compound; symmetry; system; theory; calculated widest band gap in the vicinity of the Fermi level [eV]; calculated ε(lowest unoccupied) − ε(highest occupied) [eV]; experimental value
CdGeO₄Zn; Imma, no. 74; -; OFR2; 0.798; 0.798; -
alpha-nickel(II) molybdate; C2/m, no. 12; substitutional Se on the Mo site (site 2 of 2), 1/4 substitution; r2SCAN meta-GGA; 1.842; 1.842; undoped NiMoO4 (C2/m): optical gap 2.81 eV (powder, UV-Vis diffuse reflectance)